GaMn4V3 (P4/mmm) by DFT (r2SCAN) -> energy of formation -0.27 eV per atom